Calculated properties

Q: What does r2SCAN ΔSCF give for an O atom (neighbours In at 2.12 Å (which has 6 O), In at 2.18 Å (6 O), In at 2.27 Å (6 O), In at 2.45 Å (6 O)) in amorphous In-Zn mixed oxide with a molar In-to-Zn ratio of 1:1 (defect-free, melt-quenched sample 5) (remark: not checked against measurements; a learned potential made the glass)?
A: The core-level O 1s binding-energy shift (relative to its element's mean in the defect-free film) is 0.09 eV.